Computed values

tetragonal CuAl₂ intermetallic (I4/mcm, No. 140), free-standing (110) slab, 1.41 nm thick,, 13 atomic layers, symmetric Al termination, as-cut d12 = 1.35 Å to the subsurface Al layer, T = 300 K, I ∥ [1-1-1] / PBEsol on rescaled r2SCAN geometries (remark: not checked against measurements) / ballistic conductance per unit width at E − EF = -0.2 eV 15.4 G₀/nm / ballistic conductance per unit width at E − EF = -0.1 eV 14.5 G₀/nm / ballistic conductance per unit width at E − EF = +0.1 eV 14.5 G₀/nm / ballistic conductance per unit width at E − EF = +0.2 eV 13.5 G₀/nm